Computed values

| Crystal | Symmetry | Case | Functional | Result |
|---|---|---|---|---|
| MgPt6Ga | P4/mmm, no. 123 | substitutional Al on the Pt site (next to 4 Mg and 8 Pt), 1 out of 24 | vdW-DF3-opt1 | mean density of states in a window of roughly ±0.4 eV centred on E_F 0.621 states/eV per atom |
| Mn2Pd6Sn | P-1, no. 2 | substitutional Ti on the Mn site, 1 out of 8 | r²SCAN | mean density of states in a window of roughly ±0.4 eV centred on E_F 0.455 states/eV per atom; spin polarization ratio near the Fermi energy -0.97 %; net magnetic moment of the simulation cell (spin only) 4.302 Bohr magnetons; maximum atom-resolved spin moment 4.085 Bohr magnetons |
| B2 ruthenium aluminide | Pm-3m, no. 221 | - | OFR2 | mean density of states in a window of roughly ±0.4 eV centred on E_F 0.761 states/eV per atom |
| NbW2MoS8 | P1, no. 1 | substitutional Ta on the W site (site 1 of 2), 1 out of 6 | rVV10 | mean density of states in a window of roughly ±0.4 eV centred on E_F 0.350 states/eV per atom |
| Sc2FeS4 | I41/amd | - | PBEsol | mean density of states in a window of roughly ±0.4 eV centred on E_F 0.516 states/eV per atom; spin polarization ratio near the Fermi energy -94.96 %; maximum atom-resolved spin moment 3.167 Bohr magnetons |
| CoAu3Al6 | P3m1, no. 156 | - | r²SCAN | mean density of states in a window of roughly ±0.4 eV centred on E_F 0.222 states/eV per atom |
| MoReS3Te | Pm | neutral Mo interstitial, 24-atom cell | HISS | mean density of states in a window of roughly ±0.4 eV centred on E_F 0.314 states/eV per atom |
| ordered Hf0.5Ti0.5SSe | P2/m, no. 10 | substitutional Sb on the Ti site, 1 out of 4 | LDA | mean density of states in a window of roughly ±0.4 eV centred on E_F 0.266 states/eV per atom |
| filled β-Mn-type Mo3Pd2N | - | - | PBEsol | mean density of states in a window of roughly ±0.4 eV centred on E_F 0.545 states/eV per atom |
| Pd2Se3 | R-3c, no. 167 | neutral vacant Pd site, supercell size: 30 atoms | r²SCAN | mean density of states in a window of roughly ±0.4 eV centred on E_F 0.492 states/eV per atom |
| MgCuPI | Pmm2 | - | LDA | mean density of states in a window of roughly ±0.4 eV centred on E_F 0.465 states/eV per atom |
| Hf4Nb2Al3C3 | C2/c, no. 15 | neutral H at an interstitial site, supercell size: 24 atoms | PBEsol | mean density of states in a window of roughly ±0.4 eV centred on E_F 0.306 states/eV per atom |
| HfTaB4 | P6/mmm, no. 191 | substitutional Sc on the Hf site, 1 out of 4 | r²SCAN | mean density of states in a window of roughly ±0.4 eV centred on E_F 0.198 states/eV per atom |
| La2RhSi3 | P6/mmm, no. 191 | neutral antisite La on the Rh sublattice, supercell size: 24 atoms | rev-vdW-DF2 | mean density of states in a window of roughly ±0.4 eV centred on E_F 0.461 states/eV per atom |
| Ta2MoMn | P4/mmm, no. 123 | substitutional Nb on the Ta site, 1 out of 16 | N12 | mean density of states in a window of roughly ±0.4 eV centred on E_F 0.661 states/eV per atom |
| Mg3Y3PdCuAl | P3, no. 143 | neutral antisite Pd on the Mg sublattice, supercell size: 27 atoms | BEEF-vdW | mean density of states in a window of roughly ±0.4 eV centred on E_F 0.755 states/eV per atom |